Simulation summary

Cu9 Hf2 Sc1 (C2/m), gold substitutional on copper (site 3 of 3), substitution level 1/27 by DFT (r2SCAN) => substitution energy E_sub -0.25 eV